Calculated properties

cyclo[CH(SiI2)CHCHCHCH] adsorbed on Si-terminated C49-TiSi2(021) (axes a < c < b)
functional: rev-vdW-DF2
remark: some starts fell apart, so it may be short-lived
net Bader charge of the adsorbate: -2.61 e
adsorption-induced work function change at a coverage of one adsorbate per 1.36 nm²: -0.19 eV
highest harmonic vibrational frequency of the adsorbate: 2960 1/cm

O2 adsorbate on Ir(111) precovered with acetylacetonate (acac) at an areal density of 3.1 nm⁻², 1.61 nm² cell, acac: acetylacetonate
functional: rev-vdW-DF2
remark: the layer rearranges into a lower form than its reference; an adsorbed state may be short-lived; the layer has a lower arrangement that the search missed; the search may have missed a lower arrangement of the layer
net Bader charge of the adsorbate: -0.80 e
ΔΦ_ads: 0.10 eV
highest harmonic vibrational frequency of the adsorbate: 616 1/cm